{"formula": "SiH2Cl2(ads) on freestanding ML-WS2", "case": "coverage 0.72 per nm², intact", "xc": "r²SCAN+rVV10", "surface deformation energy [eV]": 0.00, "E_def(adsorbate) [eV]": 0.00, "interaction term of the adsorption energy, with adsorbate and surface in their deformed geometries [eV]": -0.32, "change in nonlocal dispersion energy on adsorption [eV]": -0.24, "change in zero-point energy upon adsorption [eV]": 0.01, "highest harmonic wavenumber of the adsorbate [cm⁻¹]": 2275}